* zinc-blende InP [F-43m], Mg migration by the interstitial mechanism, path: the lowest for long-range travel, charge +2: PBEsol migration barrier 0.93 eV
* Ti2N [P42/mnm], Ru migration by the interstitial mechanism: RPBE on r²SCAN geometries (remark: not checked against measurements; a lower, disordered structure isn't counted) migration barrier (along [001]) 0.16 eV, migration barrier (in all three dimensions) 1.90 eV, solution energy at the highest saddle (against bulk Ru) 4.48 eV
* the Si vacancy on Rh/Si-terminated MnP-type RhSi(101), top atoms shifted to the lowest form found in the cut's own cell: PBEsol (remark: the same calculation in r2SCAN missed its lab check on pure metals' adatoms; a lower path may exist) migration barrier (across [010]) 2.88 eV, activation energy of diffusion, formation plus migration (across [010], stoichiometric crystal at 300 °C) 3.87 eV
* zinc-blende GaAs [F-43m], Zn migration by the interstitial mechanism, path: the lowest for long-range travel, charge +2: r2SCAN migration barrier 0.44 eV